Crystal	Space group	Functional	Remark	Result
PrYNBr3	C2/m	HSE06 hybrid DFT	4f levels left out	computed lowest direct bandgap 3.41 eV
AcRhPuO6	P312	r2SCAN+U	-	O NQCC (absolute value) 4.20 MHz; highest zero-field quadrupole resonance frequency of the O nuclei 1.15 MHz
Y7BiSe5	Cmcm	r2SCAN+rVV10	-	electric field gradient (EFG) Vzz at bismuth nuclei -29.5 ×10²¹ V/m²; EFG asymmetry (Bi) 0.83; Bi NQCC (absolute value) 301 MHz; highest zero-field quadrupole resonance frequency of the Bi nuclei 47.2 MHz
Ta5Fe4Ru	P4/mmm	r2SCAN meta-GGA	-	free-carrier plasma energy without interband screening 4.26 eV; minimum unscreened plasma energy over polarizations 3.32 eV; ħω of the lowest plasmon 21.79 eV; percentage of solar radiation absorbed by an opaque slab 43 %; T_vis of a 10 nm film 18 %; width of the energy range where the principal components of Re ε differ in sign 0.00 eV